Simulation summary

InScS₂ (P3̄m1, No. 164) by SG4 → atomic volume 21.7 A^3/atom
RbZn2I5 (C2) by SevenNet-l3i5 (machine-learned potential) → G_VRH 3.17 GPa, isotropic Young's modulus in the Voigt–Reuss–Hill (VRH) scheme 8.32 GPa, ν (Hill average) 0.311, isotropic aggregate VP 1.717 km s⁻¹, transverse wave speed cT in a polycrystalline solid 0.899 km s⁻¹, elastic-constant Debye temperature TD 84.20 K
Zr₂HfS₄Se₂ (P3̄m1, No. 164) by HSE06+D3(BJ) → theoretical band gap 1.25 eV
In₄Se₃S₂ (C2/m, No. 12) by LDA → theoretical band gap 0.00 eV
Mn2Co2Al7 (C2/m) by r²SCAN → minimum first-shell coordination distance d_min of Al 2.404 angstrom, maximum first-shell bond length around aluminum 2.883 angstrom
Fe₃Ta₂Zr (P4/mmm, No. 123) by HSE (remark: doubtful) → lowest zone-center optical phonon frequency (negative if imaginary) -93.86 cm-1
Sr₂TeSe₂ (I4/mmm, No. 139) by HSE → E_onset (α = 10 μm⁻¹) 2.541 eV, power reflection coefficient at 589 nm 24.94 %, 589 nm refractive index 2.995, Im(ñ) at 589 nm 0.030, 193 nm refractive index 1.902, Im(ñ) at 193 nm 1.514
MnLa₂MgO₆ (R3̄, No. 148) by PBEsol+SOC → net spin moment 0.30 μB/atom
Mo₃WS₇Se (P3m1, No. 156) by r2SCAN+D3(BJ) → elastic stiffness c33 54.00 GPa, elastic stiffness c44 16.82 GPa, ν (Hill average) 0.216
TiMgCl₆ (R3̄, No. 148) by HISS → B0 25 GPa
Ti2InN (P63/mmc), +0.8% biaxial strain in the (10-10) plane by PET-MAD-S 1.6 (machine-learned potential) → strain energy per atom 1.400 meV per atom, average in-plane normal stress (+ tensile, − compressive) 2.003 GPa
Ti₂GeAs₃ (P4̄m2, No. 115) by GGA-PBEsol → atomic volume 16.3 A^3/atom